{"compound": "β-Si3N4(0001) with 6.0 OH and 6.0 NH per nm², after adsorbing 4.0 HCl per nm²", "system": "1.50 nm² cell", "method": "r²SCAN+rVV10", "remark": "a rebuilt layer, which a real surface needn't reach; from a provisional projection; the starting surface has a lower form", "avg. ICOHP (N–Si back bonds, intact), before modification, surface N binding 1 added H [eV]": -8.28, "⟨ICOHP⟩ of intact N–Si backbonds, after modification, surface N with 1 added H [eV]": -7.05}
{"compound": "CoSi2(111) (Si/Co/Si trilayer termination) + 0.9 O/nm² (adsorbed on the bare surface)", "system": "cell area 1.10 nm²", "method": "r²SCAN+rVV10", "remark": "from a provisional projection", "avg. ICOHP (Co–Si back bonds, intact), before modification, surface Co binding 1 added O [eV]": -2.06, "⟨ICOHP⟩ of intact Co–Si backbonds, after modification, surface Co with 1 added O [eV]": -1.70}
{"compound": "otherwise bare NiSi(010) slab (Pnma, with b the smallest lattice parameter) carrying 28.3 O adatoms per nm²", "system": "cell area 1.13 nm²", "method": "r²SCAN+rVV10", "remark": "a rebuilt layer, which a real surface needn't reach; from a provisional projection; r2SCAN+rVV10's magnetism here may be an artefact; the starting surface has a lower form", "avg. ICOHP (Ni–Si back bonds, intact), before modification, surface Ni binding 1 added O [eV]": -1.99, "⟨ICOHP⟩ of intact Ni–Si backbonds, after modification, surface Ni with 1 added O [eV]": -2.60}